DFT results

## the reaction Mo(OH)* → MoO* + H* on Mo(111)
rev-vdW-DF2 results
remark: this method puts whole depositions too far uphill
reaction energy (each species adsorbed separately): -0.48 eV